We ran r²SCAN+rVV10 on the reaction Ge-H* + Hf(NEtMe)4 → Ge-Hf(NEtMe)3* + HNEtMe (ligand exchange on a hydrogen-ended surface) on 2×1-reconstructed Ge(100) with each dimer atom terminated by one H (1.28 nm² slab cell) (remark: not checked against measurements) and found that its adsorption energy before reaction (negative if bound) is -0.84 eV, its reaction energy with both reactants and products at infinite separation is -0.56 eV, its reaction energy to the adsorbed product state, referenced to the separated reactants, before desorption is -0.98 eV and its product desorption energy is 0.41 eV.
When the bond scission of adsorbed CH2C(C)OH that gives CHC(C)OH* and H* on iridium (211) is calculated with harmonic transition-state theory on r²SCAN+rVV10//rev-vdW-DF2 (remark: the same calculation in rev-vdW-DF2 missed its lab check on barriers), the log10 of the rate constant of the forward reaction in s⁻¹ at 200 °C is 13.0, the log10 of the rate constant of the forward reaction in s⁻¹ at 300 °C is 13.1, the log10 of the rate constant of the forward reaction in s⁻¹ at 400 °C is 13.1 and the log10 kb (s⁻¹ per site, unit coverages) at 300 °C is 4.4.
When a Ga atom (neighbours O at 1.87, 1.89, 1.93 and 2.01 Å; H at 1.71 Å; nearest metal Zn at 2.75 Å; 1.71 Å from the defect) at an O vacancy holding one H (charge +1; as H on metal; the missing O was bonded to 1 In, 1 Ga and 2 Zn; nearest metals Zn at 1.7 Å, Zn at 1.8 Å, Ga at 2.1 Å, In at 3.0 Å and Zn at 3.2 Å) in amorphous InGaZnO4 generated with a cooling rate of 3 K/ps is calculated with r²SCAN ΔSCF (remark: not checked against measurements; a learned potential made the glass; includes a lasting rearrangement of the glass; without the cell's charged background, about 0.2 eV higher per unit of positive charge), the core-electron binding energy shift ΔCEBE of Ga 2p from the Ga mean in the defect-free film is 0.18 eV.
When a Ge–vacancy defect pair (Ge(Al)–V(O)) in α-alumina (charge 0, spin 1/2, about C1 symmetry, nucleus: Ge with 3 O at 1.95 to 2.20 Å, part of the defect and with the most spin) is calculated with DD-PBE0 on HSE06 geometries, the ⁷³Ge quadrupolar coupling constant is 57.5 MHz and the local spin population from Voronoi analysis is 0.260 electrons.